DFT results

Within rev-vdW-DF2, the band of the Si-O stretch of OH bonded to Si (the higher in wavenumber of 2 such; one mode per cell) at the reacting site before the step O-Hf(C5H5)(NMe2)2* → O-HfH(C5H5)(NMe2)* + MeN=CH2 (earlier: HfCp(NMe2)3 binds at O-H and loses NMe2 as HNMe2) on α-cristobalite SiO2(101) with 4.9 single silanols per nm² (1.6 nm² cell) is found to have a d_avg of the bonds involved in the stretching mode of 1.623 Å. Within PBEsol, the band of the C-C stretch of CH3 bonded to C (mixed with the Si-N stretch of NH bonded to Hf and Si; N-C stretch of CH2 bonded to C and N; the lower in wavenumber of 2 such; one mode per cell) at the reacting site before the step N-Hf(NH2)(NEtMe)2* + NH3 → N-Hf(NH2)2(NEtMe)* + HNEtMe (earlier: Hf(NEtMe)4 binds at N-H and loses NEtMe as HNEtMe, then NH3 replaces the grafted group's NEtMe with NH2, releasing HNEtMe) on β-Si3N4(0001) with NH2 and NH coverages of 6.0 and 6.0 nm⁻² (1.5 nm² supercell) is found to have a d_avg of the bonds involved in the stretching mode of 1.527 Å.